First-principles data

Q: What does PBEsol give for BaLaO₂I [I4mm, no. 107]?
A: The bulk elastic modulus is 38 GPa.

Task: estimate the PET-OMat-S+D3(BJ) (machine-learned potential) result for ordered BaSrZn₀.₅Hg₀.₅Bi₂ [Cm, no. 8].
Answer: bulk elastic modulus 29 GPa